Relaxed structures from a DFT study of interstitial H in amorphous In-Sn oxide (In:Sn = 9:1)

They can include metastable forms and reference structures, such as a clean host or a free molecule. Learned potentials proposed many of the starting structures, and made any amorphous part.

A periodic cell (HIn54O93Sn6, charge -1), relaxed in r2SCAN:
154
Lattice="12.6085 0 0 0 12.6085 0 0 0 12.6085" pbc="T T T"
In 6.215 1.636 0.037
O 9.191 9.506 0.045
O 12.165 8.604 0.069
O 10.173 6.672 0.435
O 5.931 11.052 0.463
In 5.954 4.726 0.721
In 12.31 6.31 0.721
In 4.238 9.746 0.708
O 0.178 11.948 0.695
In 1.077 9.854 0.822
O 2.734 11.13 0.822
In 8.269 11.151 0.937
In 11.864 2.885 1.011
In 2.398 0.569 1.077
O 9.831 3.9 1.244
O 7.471 0.407 1.488
O 4.625 1.034 1.488
O 2.144 6.384 1.488
In 10.592 8.795 1.539
O 1.165 2.255 1.718
O 6.708 2.99 1.715
In 8.707 2.191 1.817
In 2.224 4.203 1.81
In 6.877 8.044 1.896
O 4.684 8.113 1.937
O 4.351 4.366 2.139
O 0.006 4.691 2.098
In 9.237 5.761 2.064
O 10.738 1.362 2.221
O 7.059 5.847 2.26
O 12.231 10 2.441
O 9.802 11.073 2.39
Sn 5.806 12.199 2.363
In 11.697 12.034 2.52
O 8.912 7.937 2.55
O 11.832 7.322 2.653
O 7.167 10.563 2.844
Sn 3.004 7.418 2.946
O 2.123 9.193 2.868
O 4.562 10.841 3.108
O 2.127 0.258 3.182
In 5.162 2.723 3.16
O 8.85 2.744 3.85
O 5.921 0.902 3.947
In 1.062 1.988 3.933
O 2.387 3.63 3.928
In 12.119 5.611 4.04
O 6.56 7.997 4.018
O 9.93 5.711 4.066
In 5.929 5.906 4.093
In 0.212 8.809 4.073
In 2.732 11.064 4.06
O 1.473 6.763 4.192
In 8.851 10.75 4.288
O 12.199 0.329 4.391
In 10.482 1.627 4.491
O 11.906 3.211 4.563
O 4.037 6.696 4.573
In 5.808 9.828 4.556
In 8.716 7.686 4.729
O 5.549 4.003 4.788
O 10.874 10.211 4.973
O 9.207 0.04 5.236
In 8.823 4.328 5.218
O 1.114 10.439 5.21
H 11.397 10.987 5.23
In 2.502 5.197 5.347
O 7.546 5.996 5.498
O 11.825 7.693 5.593
O 3.981 9.767 5.593
O 6.961 11.199 5.594
In 7.066 0.843 5.706
O 3.092 12.531 5.917
O 0.425 5.17 6.069
In 0.848 12.328 6.172
O 1.167 1.879 6.25
O 7.692 2.828 6.252
In 12.145 3.349 6.724
In 4.232 8.021 6.73
In 10.545 9.039 6.776
O 5.306 1.786 6.863
O 10.476 1.79 6.884
In 5.81 3.914 6.89
O 3.439 4.051 6.881
In 3.165 1.9 6.951
O 10.182 4.445 6.958
O 6.323 8.73 7.034
O 2.501 6.715 7.166
In 0.438 7.088 7.175
O 11.724 11.757 7.207
O 5.126 6.195 7.315
O 9.232 7.421 7.296
Sn 9.825 12.478 7.324
In 3.641 11.087 7.362
In 7.178 6.875 7.637
O 9.279 10.513 7.569
O 7.801 0.263 7.678
In 7.167 10.591 7.696
In 8.859 2.99 7.976
O 7.503 4.763 8.065
O 12.127 8.881 8.128
O 1.798 11.797 8.146
O 3.514 9.239 8.303
In 10.159 5.977 8.425
O 5.406 11.607 8.438
Sn 3.546 5.5 8.51
In 5.728 1.091 8.826
O 12.524 3.268 8.804
O 12.171 6.317 8.932
In 0.035 10.834 8.892
O 3.581 1.566 9.063
O 4.923 4.177 9.158
O 10.103 0.207 9.315
O 7.243 2.423 9.36
In 11.582 1.742 9.746
O 2.275 4.501 9.651
O 9.764 2.79 9.837
O 7.102 6.746 9.781
O 7.523 10.315 9.877
O 3.566 7.058 10.001
O 0.244 0.076 10.14
In 2.339 0.165 10.087
In 6.763 4.402 10.111
O 9.924 8.199 10.232
O 1.11 9.502 10.179
In 0.302 4.783 10.284
O 9.692 5.448 10.295
Sn 3.05 9.167 10.269
In 8.528 1.012 10.51
In 12.09 8.191 10.51
O 11.266 10.48 10.537
O 3.532 11.165 10.505
Sn 9.319 10.078 10.702
In 5.691 11.095 10.742
O 6.36 0.431 10.851
In 3.437 3.174 10.902
In 5.652 7.344 11.046
O 4.933 9.224 11.187
O 0.661 6.569 11.411
In 8.726 6.913 11.458
O 2.69 1.364 11.746
O 5.382 3.268 11.687
In 9.645 3.87 11.69
O 9.222 11.941 11.729
In 11.46 12.216 11.769
O 11.28 1.672 11.887
O 7.661 4.966 11.942
O 11.787 4.317 11.982
In 2.723 6.391 12.023
O 8.326 2.171 12.229
O 4.753 5.994 12.242
O 2.3 4.3 12.303
O 2.646 8.612 12.29
O 7.116 7.815 12.489

A periodic cell (HIn54O93Sn6, charge -1), relaxed in HSE06:
154
Lattice="12.6085 0 0 0 12.6085 0 0 0 12.6085" pbc="T T T"
In 6.239 1.631 0.023
O 12.17 8.601 0.076
O 9.209 9.543 0.114
O 10.153 6.648 0.431
O 5.911 11.043 0.477
In 5.931 4.697 0.702
In 12.277 6.27 0.695
In 4.208 9.776 0.695
O 0.113 11.9 0.711
In 1.045 9.863 0.862
O 2.697 11.147 0.851
In 11.873 2.875 0.983
In 8.312 11.182 0.989
In 2.459 0.599 1.087
O 9.827 3.899 1.207
O 7.472 0.415 1.47
O 4.666 1.013 1.47
O 2.186 6.369 1.506
In 10.594 8.724 1.534
O 1.173 2.254 1.695
O 6.752 2.99 1.689
In 8.734 2.188 1.804
In 2.227 4.196 1.792
In 6.846 8.008 1.865
O 4.667 8.169 1.937
O 4.337 4.22 2.077
O 0.002 4.679 2.067
In 9.216 5.733 2.058
O 10.754 1.381 2.206
O 7.025 5.834 2.25
Sn 5.825 12.191 2.356
O 8.882 7.901 2.522
O 12.169 9.971 2.464
O 9.774 11.167 2.476
In 11.676 12.028 2.534
O 11.84 7.29 2.627
Sn 2.993 7.443 2.943
O 2.107 9.211 2.862
O 7.167 10.606 2.863
In 5.25 2.707 3.144
O 2.182 0.32 3.192
O 4.562 10.885 3.151
O 8.881 2.758 3.834
O 5.964 0.898 3.938
In 1.062 2.012 3.922
O 2.297 3.706 3.916
In 12.131 5.605 4.009
O 9.947 5.683 4.032
O 6.537 8.015 3.992
In 5.944 5.925 4.107
In 0.212 8.815 4.085
In 2.733 11.112 4.059
O 1.462 6.816 4.199
In 8.851 10.762 4.335
O 12.217 0.348 4.368
In 10.488 1.627 4.484
O 4.027 6.645 4.5
In 5.805 9.847 4.545
O 11.907 3.2 4.577
In 8.687 7.734 4.687
O 5.582 4.012 4.758
O 10.863 10.223 5.025
In 8.838 4.335 5.207
O 1.123 10.479 5.18
O 9.21 0.058 5.254
In 2.49 5.227 5.343
H 11.39 10.98 5.312
O 7.577 6.019 5.474
O 11.838 7.717 5.604
O 4.012 9.75 5.628
O 6.963 11.187 5.611
In 7.08 0.834 5.712
O 3.096 12.53 5.94
O 0.412 5.182 6.055
O 7.704 2.822 6.226
In 0.854 12.343 6.177
O 1.186 1.881 6.251
In 12.147 3.351 6.717
In 4.261 8.048 6.804
In 10.512 9.005 6.784
O 5.31 1.793 6.867
O 10.476 1.788 6.89
In 5.807 3.9 6.853
O 3.459 4.061 6.861
In 3.172 1.907 6.959
O 10.164 4.431 6.958
O 6.344 8.716 7.105
O 2.501 6.723 7.173
In 0.437 7.097 7.173
O 11.738 11.789 7.215
O 5.116 6.208 7.321
Sn 9.831 12.482 7.323
O 9.237 7.402 7.388
In 3.645 11.093 7.372
O 9.279 10.526 7.534
In 7.192 6.856 7.65
O 7.808 0.266 7.674
In 7.183 10.584 7.712
In 8.841 2.975 7.962
O 7.446 4.735 8.033
O 12.103 8.88 8.125
O 1.799 11.779 8.149
O 3.518 9.259 8.333
In 10.197 5.939 8.424
O 5.417 11.599 8.441
Sn 3.542 5.498 8.507
In 5.73 1.077 8.822
O 12.49 3.276 8.796
O 12.184 6.312 8.928
In 0.029 10.826 8.881
O 3.586 1.536 9.046
O 4.887 4.193 9.203
O 10.099 0.211 9.309
O 7.232 2.413 9.353
O 2.264 4.477 9.615
In 11.573 1.739 9.728
O 9.749 2.775 9.817
O 7.066 6.708 9.786
O 7.556 10.325 9.904
O 3.554 7.054 10.011
O 0.25 0.078 10.125
In 2.342 0.158 10.09
In 6.749 4.388 10.091
O 1.11 9.481 10.147
In 0.32 4.784 10.276
O 9.648 5.421 10.267
O 9.933 8.204 10.321
Sn 3.045 9.174 10.283
In 8.53 0.997 10.501
In 12.094 8.205 10.533
O 11.258 10.489 10.529
O 3.535 11.165 10.53
O 6.37 0.416 10.844
Sn 9.325 10.072 10.768
In 5.705 11.084 10.753
In 3.435 3.187 10.902
In 5.646 7.34 11.057
O 4.931 9.219 11.18
O 0.652 6.565 11.42
In 8.709 6.871 11.442
O 2.696 1.37 11.736
O 5.373 3.249 11.69
In 9.637 3.851 11.666
O 9.24 11.942 11.744
In 11.471 12.22 11.752
O 11.302 1.667 11.862
O 11.78 4.307 11.948
O 7.638 4.943 11.921
In 2.72 6.413 12.041
O 8.342 2.152 12.211
O 2.302 4.327 12.28
O 4.75 6.033 12.289
O 2.634 8.634 12.288
O 7.137 7.824 12.467
